Calculated properties

With GGA-PBEsol, we obtain for Ti4MoWP4 [P4/m] an aggregate compressional wave velocity VP of 6.927 km/s, a transverse sound velocity vt of the polycrystalline aggregate of 3.946 km/s and a Debye temperature from elastic constants of 544.8 K.